Simulation summary

| Formula | Space group | System | Method | Remark | Result |
|---|---|---|---|---|---|
| Au4Ag2Sn3 | #12 | - | LDA | doubtful: it includes the strain energy of another functional's geometry | formation energy -0.05 eV atom⁻¹ |
| TaMoS3Te | #10 | In-for-Mo substitution (In_Mo), 1 of 4 replaced | HSE06+D3(BJ) | doubtful: the cells may differ in a second way, such as a distortion that only some of them made, so their differences needn't come from the stated change | electronic density of states near the Fermi level (within about 0.4 eV) 0.252 states/eV per atom |
| La2Cu3Ga6(10-10) surface | #189 | 6.6-Å-thick slab | r²SCAN | - | workfunction 3.19 eV |
| Zn2Ge3O8 | - | (100) film, thickness: approx. 10 Å, indexing: ordered cell | vdW-DF3-opt2 | - | calculated E_g 2.53 eV |
| ZrNi3Ge2 | #194 | Hf-for-Zr substitution (Hf_Zr), 1 of 6 replaced | r²SCAN | - | electronic density of states near the Fermi level (within about 0.4 eV) 0.596 states/eV per atom |
| YCu3Ga2 | #194 | Ge-for-Ga substitution (Ge_Ga), 1 of 12 replaced | PET-MAD-S 1.6 (machine-learned potential) | - | substitutional energy -0.10 eV |
| Ti2Mo6CN3 | #5 | neutral O interstitial (O_i), periodic cell with 36 atoms | HSE06 | - | electronic density of states near the Fermi level (within about 0.4 eV) 0.344 states/eV per atom |
| MgBi2O6 | #136 | Ti-for-Bi substitution (Ti_Bi), 1 of 8 replaced | r²SCAN | - | unit cell dimension a 4.825 Å; c lattice constant 9.655 Å; mean dopant-site bond length (CN = 6) 1.983 Å; volumetric strain based on volume per atom -1.803 % |
| In2TeS4 | #87 | - | PET-OMat-S (machine-learned potential) | - | elastic stiffness constant C44 3.80 GPa; polycrystalline Poisson's ratio ν (Hill average) 0.205; v_L (polycrystal) 2.638 km/s; polycrystalline shear wave velocity 1.607 km/s; Debye temperature from elastic wave velocities 173.5 K |
| Co2NiTe6 | #162 | sheet, 1-layer slab | vdW-DF | - | workfunction 4.87 eV |
| Nb6Mn5Ru(001) surface | #71 | 19.4-Å-thick slab | HISS | - | electronic density of states near the Fermi level (within about 0.2 eV) 0.352 states/eV per atom |
| TiSnPtS6 | R3 | sheet, 2 layers | rVV10 | - | m_e* 1.04 m₀ |
| MgCd2Zn4S7 | #8 | neutral vacant S site (Va_S) (site 6 of 7), pure-element reservoirs, 28-atom supercell | PBEsol | - | formation energy E_f 2.87 eV |
| Sc4TiN4(100) surface | #87 | 10.4-Å-thick slab | HISS | - | electronic density of states near the Fermi level (within about 0.2 eV) 0.255 states/eV per atom |
| Li4NpO5 | I4/m | neutral Li interstitial, 30-atom cell | HSE06 | - | calculated highest occupied to lowest unoccupied eigenvalue gap 1.338 eV; total spin magnetic moment of the cell 4 Bohr magnetons; maximum local spin moment 2.122 Bohr magnetons |
| Ti2TaSi6 | C222 | (001) surface, 13.1 Å film | r2SCAN+SOC | - | workfunction 3.85 eV |
| SrLuF5 | C2/c | - | r²SCAN | - | volume 13.3 A^3/atom |
| IrCo6Ni5 | #65 | - | LDA | - | electronic density of states near the Fermi level (within about 0.4 eV) 1.351 states/eV per atom; spin polarization near E_F -46.66 %; maximum local spin moment 1.602 Bohr magnetons |
| TiMnRhGe(110) surface | #216 | 8.4-Å-thick slab | BEEF-vdW | - | maximum local spin moment 2.806 Bohr magnetons |
| Cd4SnS3Te2 | #8 | neutral vacant Cd site (Va_Cd) (site 2 of 4), periodic cell with 30 atoms | HSE06 | - | electronic density of states near the Fermi level (within about 0.4 eV) 0.159 states/eV per atom |
| ScAgGe(10-10) surface | #189 | 13.8-Å-thick slab | PBEsol | - | electronic density of states near the Fermi level (within about 0.2 eV) 0.400 states/eV per atom |
| VCoSi | #166 | - | SevenNet-0 (machine-learned potential) | - | shear modulus (VRH average) 41.38 GPa; Young's modulus E in the Hill approximation 116.0 GPa; elastic stiffness constant C11 230.3 GPa; elastic stiffness constant C12 177.9 GPa; elastic stiffness constant C13 173.1 GPa; elastic stiffness constant C33 249.1 GPa |
| Ta4VMn5(101) surface | #123 | 11.7-Å-thick slab | PBEsol | - | specific surface energy 3.72 J/m² |
| Fe3CoNi8 | Cmmm | neutral Fe-on-Ni antisite (site 1 of 3), 24-atom cell, from the pure elements | PET-OMat-S (machine-learned potential) | - | formation energy E_f 0.24 eV |